First-principles data

Calculations on monoclinic HfO8Ti2V in #8 with r2SCAN meta-GGA yield a largest spin moment on one atom of 0.995 μB and an energy of mixing from Ti3VO8 and Hf3VO8 in the Cm structure of 10.65 meV/atom. With DFT (PBEsol), we obtain for MnP2O6 in P-31m a largest spin moment on one atom of 4.214 μB.